Simulation summary

formula & symmetry & case & method & result \\
\hline
Ti3CN2 & I4/mmm & neutral Va_Ti (next to 4 C and 2 N), relative to the pure elements, supercell of 30 atoms & SevenNet-l3i5 (machine-learned potential) & E_f 5.54 eV \\
rock-salt HfN & Fm-3m & neutral Va_N, simulation box of 32 atoms & GGA-PBE & density of electronic states g(E) within roughly 0.4 eV on either side of the Fermi level 0.330 states/eV per atom \\
Au3AsS3 & R3c & - & PET-MAD-S 1.6 (machine-learned potential) & cell volume per atom 22.2 Å³ per atom \\
ZrMoSe2Te2 & Pm & sheet, 1 layer & rev-vdW-DF2 & E_form -0.57 eV atom⁻¹ \\
Cu2WS4 & P-42m & sheet, 1 layer & optB88-vdW & theoretical minimum direct band gap 1.905 eV \\
BiSb(11-20) surface & R3m & 6.6-Å-thick slab & PET-MAD-S 1.6+D3(BJ) (machine-learned potential) & γ_surf 0.72 J/m^2 \\
ordered Sn0.5Ge0.5O2 & Cmmm & substitutional vanadium impurity at the tin site, 1 in every 4 substituted & LDA & net spin magnetic moment per cell 1 Bohr magnetons; maximum site-projected spin moment 1.072 Bohr magnetons \\
Sr3Zr2Nb2O12 & R-3m & - & GGA-PBEsol & cell volume per atom 13.9 Å³ per atom \\